Calculated properties

formula; system; functional; remark; result
(111) face of bare platinum; ordered monolayer of the carboxylic acid C7HF5O2 (R-COOH → RCOO* + ½ H2, R = pentafluorophenyl), areal density 3.75 nm⁻², 2-molecule supercell; optB88-vdW on rev-vdW-DF2 geometries; not checked against measurements; reaction energy per molecule (from the uncoated surface and the gas, negative if favourable) -0.97 eV
(0001) face of bare cobalt; ordered monolayer of the carboxylic acid C13H23F3O2 (R-COOH → RCOO* + ½ H2, R = 12,12,12-trifluorododecyl), areal density 3.17 nm⁻², 1-molecule supercell; optB88-vdW on rev-vdW-DF2 geometries; not checked against measurements; reaction energy per molecule (from the uncoated surface and the gas, negative if favourable) -2.45 eV
bare NiAl(110) surface; ordered monolayer of the thiol C11H25NS (R-SH → RS* + ½ H2, R = 11-aminoundecyl), areal density 3.46 nm⁻², 2-molecule supercell; r2SCAN+rVV10 on rev-vdW-DF2 geometries; not checked against measurements; "reaction energy per molecule (from the uncoated surface and the gas, negative if favourable) -2.20 eV; work function of the uncoated surface 4.87 eV"
(111) face of bare nickel; ordered monolayer of the carboxylic acid C12H24O3 (R-COOH → RCOO* + ½ H2, R = 11-hydroxyundecyl), areal density 4.81 nm⁻², 1-molecule supercell; rev-vdW-DF2; not checked against measurements; "reaction energy per molecule (from the uncoated surface and the gas, negative if favourable) -1.79 eV; reaction energy per area (from the uncoated surface and the gas, negative if favourable) -8.6 eV/nm²; work function of the uncoated surface 5.36 eV"
(10-10) face of bare ruthenium; ordered monolayer of the phosphonic acid C12H27O3P (R-PO(OH)2 → RPO3H* + ½ H2, R = dodecyl), areal density 3.49 nm⁻², 2-molecule supercell; r2SCAN+rVV10 on rev-vdW-DF2 geometries; not checked against measurements; "reaction energy per molecule (from the uncoated surface and the gas, negative if favourable) -3.47 eV; work function of the uncoated surface 4.83 eV"
wurtzite ZnO, clean (10-10) surface; ordered monolayer of the phosphonic acid C6H7O3P (R-PO(OH)2 → RPO3H* + H*, R = phenyl, H* on a surface anion), areal density 2.39 nm⁻², 2-molecule supercell; r2SCAN+rVV10 on rev-vdW-DF2 geometries; "not checked against measurements; protons moved, so the layer isn't quite the equation's product"; reaction energy per molecule (from the uncoated surface and the gas, negative if favourable) -3.86 eV
(110) face of bare tantalum; ordered monolayer of the phosphonic acid C12H24F3O3P (R-PO(OH)2 → RPO3H* + ½ H2, R = 12,12,12-trifluorododecyl), areal density 4.35 nm⁻², 1-molecule supercell; r2SCAN+rVV10 on rev-vdW-DF2 geometries; not checked against measurements; "reaction energy per molecule (from the uncoated surface and the gas, negative if favourable) -4.24 eV; work function of the uncoated surface 5.01 eV"
bare β-Ga2O3(010); ordered monolayer of the carboxylic acid C19H38O2 (R-COOH → RCOO* + H*, R = octadecyl, H* on a surface anion), 4.37 molecules per nm², 3 per cell; rev-vdW-DF2; "not checked against measurements; the uncoated surface has a lower, rebuilt form"; "reaction energy per molecule (from the uncoated surface and the gas, negative if favourable) -3.79 eV; reaction energy per area (from the uncoated surface and the gas, negative if favourable) -16.5 eV/nm²"
clean rutile GeO2(110) slab; ordered monolayer of the alcohol C18H38O (R-OH → RO* + H*, R = octadecyl, H* on a surface anion), areal density 2.8 nm⁻², 1-molecule supercell; optB88-vdW on rev-vdW-DF2 geometries; "not checked against measurements; sensitive to the slab's thickness"; reaction energy per molecule (from the uncoated surface and the gas, negative if favourable) -3.57 eV
bare RuAl(110) surface; ordered monolayer of the carboxylic acid C13H10O2 (R-COOH → RCOO* + ½ H2, R = biphenyl-4-yl), areal density 3.19 nm⁻², 2-molecule supercell; rev-vdW-DF2; "not checked against measurements; r2SCAN+rVV10's magnetism here may be an artefact"; "reaction energy per molecule (from the uncoated surface and the gas, negative if favourable) -1.87 eV; reaction energy per area (from the uncoated surface and the gas, negative if favourable) -6.0 eV/nm²; work function of the uncoated surface 4.96 eV"
(110) face of bare tungsten; ordered monolayer of the phosphonic acid C7H9O3P (R-PO(OH)2 → RPO3H* + ½ H2, R = benzyl), areal density 4.72 nm⁻², 2-molecule supercell; BEEF-vdW on rev-vdW-DF2 geometries; not checked against measurements; "reaction energy per molecule (from the uncoated surface and the gas, negative if favourable) -2.23 eV; work function of the uncoated surface 5.06 eV"
(111) face of bare aluminum; ordered monolayer of the thiol C2H6S (R-SH → RS* + ½ H2, R = ethyl), areal density 3.63 nm⁻², 1-molecule supercell; optB88-vdW on rev-vdW-DF2 geometries; "not checked against measurements; a thicker slab binds a little more weakly"; reaction energy per molecule (from the uncoated surface and the gas, negative if favourable) -1.38 eV
(100) face of bare copper; ordered monolayer of the alkyne C12H5F17 (R-C≡CH → RCC* + ½ H2, R = 1H,1H,2H,2H-perfluorodecyl), areal density 2.25 nm⁻², 1-molecule supercell; rev-vdW-DF2; not checked against measurements; "reaction energy per molecule (from the uncoated surface and the gas, negative if favourable) -1.69 eV; reaction energy per area (from the uncoated surface and the gas, negative if favourable) -3.8 eV/nm²; work function of the uncoated surface 4.81 eV"
bare tetragonal W2N(001), of the β-Mo2N type; ordered monolayer of the phosphonic acid C8H19O3P (R-PO(OH)2 → RPO3H* + ½ H2, R = octyl), 3.64 molecules per nm², 2 per cell; optB88-vdW on rev-vdW-DF2 geometries; "not checked against measurements; the uncoated surface has a lower, rebuilt form"; reaction energy per molecule (from the uncoated surface and the gas, negative if favourable) -4.39 eV
β-Si3N4(0001) with 6.0 OH and 6.0 NH per nm²; ordered monolayer of the aminosilane C15H33NSi (O-H* + R-SiMe2(NMe2) → O-SiMe2R* + HNMe2, R = undec-10-enyl), 2 molecules per nm², 1 per cell; optB88-vdW on rev-vdW-DF2 geometries; "not checked against measurements; the uncoated surface has a lower, rebuilt form"; reaction energy per molecule (from the uncoated surface and the gas, negative if favourable) -1.96 eV
clean rutile SnO2(110) slab; ordered monolayer of the carboxylic acid C13H23F3O2 (R-COOH → RCOO* + H*, R = 12,12,12-trifluorododecyl, H* on a surface anion), areal density 2.33 nm⁻², 1-molecule supercell; r2SCAN+rVV10 on rev-vdW-DF2 geometries; "not checked against measurements; sensitive to the slab's thickness"; reaction energy per molecule (from the uncoated surface and the gas, negative if favourable) -3.86 eV
bare tetragonal SrTiO3(001), SrO-ended; ordered monolayer of the thiol C6H6S (R-SH → RS* + H*, R = phenyl, H* on a surface anion), areal density 2.2 nm⁻², 2-molecule supercell; BEEF-vdW on rev-vdW-DF2 geometries; not checked against measurements; reaction energy per molecule (from the uncoated surface and the gas, negative if favourable) -1.86 eV
(110) face of bare niobium; ordered monolayer of the phosphonic acid C12H27O3P (R-PO(OH)2 → RPO3H* + ½ H2, R = dodecyl), areal density 5.21 nm⁻², 2-molecule supercell; rev-vdW-DF2; not checked against measurements; "reaction energy per molecule (from the uncoated surface and the gas, negative if favourable) -3.94 eV; reaction energy per area (from the uncoated surface and the gas, negative if favourable) -20.5 eV/nm²; work function of the uncoated surface 4.68 eV"
(111) face of bare rhodium; ordered monolayer of the alkyne C10H18 (R-C≡CH → RCC* + ½ H2, R = octyl), areal density 4.6 nm⁻², 2-molecule supercell; optB88-vdW on rev-vdW-DF2 geometries; not checked against measurements; reaction energy per molecule (from the uncoated surface and the gas, negative if favourable) -2.73 eV
bare GaN(10-10) surface; ordered monolayer of the phosphonic acid C4H11O3P (R-PO(OH)2 → RPO3H* + H*, R = butyl, H* on a surface anion), areal density 3.04 nm⁻², 1-molecule supercell; r2SCAN+rVV10 on rev-vdW-DF2 geometries; "not checked against measurements; protons moved, so the layer isn't quite the equation's product"; reaction energy per molecule (from the uncoated surface and the gas, negative if favourable) -5.87 eV
bare TiN(100) surface; ordered monolayer of the alcohol C10H5F17O (R-OH → RO* + ½ H2, R = 1H,1H,2H,2H-perfluorodecyl), areal density 3.74 nm⁻², 2-molecule supercell; optB88-vdW on rev-vdW-DF2 geometries; not checked against measurements; reaction energy per molecule (from the uncoated surface and the gas, negative if favourable) -2.55 eV
(111) face of bare iridium; ordered monolayer of the alcohol C18H38O (R-OH → RO* + ½ H2, R = octadecyl), areal density 4.49 nm⁻², 2-molecule supercell; optB88-vdW on rev-vdW-DF2 geometries; "not checked against measurements; a thicker slab probably binds a little more strongly"; reaction energy per molecule (from the uncoated surface and the gas, negative if favourable) -2.11 eV
clean rutile TiO2(110) slab; ordered monolayer of the sulfonic acid C12H26O3S (R-SO3H → RSO3* + H*, R = dodecyl, H* on a surface anion), areal density 2.61 nm⁻², 1-molecule supercell; optB88-vdW on rev-vdW-DF2 geometries; "not checked against measurements; sensitive to the slab's thickness"; reaction energy per molecule (from the uncoated surface and the gas, negative if favourable) -3.58 eV
(111) face of bare gold; ordered monolayer of the sulfonic acid C12H26O3S (R-SO3H → RSO3* + ½ H2, R = dodecyl), areal density 4.58 nm⁻², 1-molecule supercell; r2SCAN+rVV10 on rev-vdW-DF2 geometries; "not checked against measurements; without the herringbone reconstruction"; "reaction energy per molecule (from the uncoated surface and the gas, negative if favourable) -1.28 eV; work function of the uncoated surface 5.25 eV"